## Si(110) surface with each topmost Si atom capped by one hydrogen atom, reaction Si-H* + MoOCl4 → Si-Cl* + MoHOCl3, supercell area of 1.25 nm²
r²SCAN+rVV10 results
Si–Cl separation at the saddle point for the bond that forms: 2.76 Å
Mo–H separation at the saddle point for the bond that forms: 1.90 Å
dTS(Si–H) of the bond cleaved in the reaction: 1.63 Å
lower bound on the imaginary frequency along the reaction coordinate at the transition state: 129 1/cm